Calculated properties

With WC, we obtain for Mo3Co4Sn2 (space group P-3m1) a net moment of 0.66 μB per atom.

With DFT-PBEsol, we obtain for AuVSe2 (space group R-3m) (at 15 GPa) a density of states within about 0.2 eV of the Fermi level of 0.394 states/eV per atom and a mean Fermi velocity of 3.866 10⁵ m/s.

Calculations on AlAu$_2$Mg (space group Fm-3m) with DFT-HSE06 yield a density of states within about 0.2 eV of the Fermi level of 0.211 states/eV per atom.

With DSH, we obtain for CdPb$_2$S$_3$ (space group I4/mmm) (+1% biaxial strain in the (110) plane) a calculated band gap of 0.99 eV.

With r2SCAN+D3(BJ), we obtain for Hf$_4$Se$_7$Te (space group P3m1) (-4.5% biaxial strain in the (0001) plane, other dimensions held) a density of states within about 0.4 eV of the Fermi level of 0.152 states/eV per atom, an energy relative to the unstrained cell of 49.35 meV/atom and a mean in-plane stress, positive in tension of -7.266 GPa.

Calculations on Pt$_3$Co$_3$MoTi (space group P-4m2) (-0.75% biaxial strain in the (001) plane) with PBEsol+DMFT yield a largest lasting moment of a d shell in the paramagnet of 0.929 μB, a largest instantaneous moment of a d shell of 1.784 μB and a mass enhancement of the quasiparticles of 1.885.

Calculations on Pt$_3$Ti$_2$ (space group Cmcm) with PET-MAD-S 1.6 (machine-learned potential) yield a volume of 15.7 Å³ per atom.

Calculations on TiMo$_2$Se$_3$Te$_3$ (space group Cm) with r2SCAN+rVV10 yield a volume of 23.9 Å³ per atom.

Calculations on Au$_3$Fe$_2$Ge (space group P6$_3$/mmc) with rev-vdW-DF2 (remark: doubtful: it includes the strain energy of another functional's geometry) yield an energy of formation of 0.44 eV per atom.

Calculations on Al$_2$Ir$_3$Mn (space group P4/mmm) with DFT-r2SCAN (remark: not the ground state) yield an energy of formation of -0.88 eV per atom.

Calculations on Al$_2$Sr$_2$O$_5$ (space group P4/mmm) with DFT (LDA) (remark: doubtful: it includes the strain energy of another functional's geometry) yield an energy of formation of -3.29 eV per atom.

With SevenNet-0 (machine-learned potential), we obtain for SrMg2As2O8 (space group R-3) a volume of 12.9 Å³ per atom.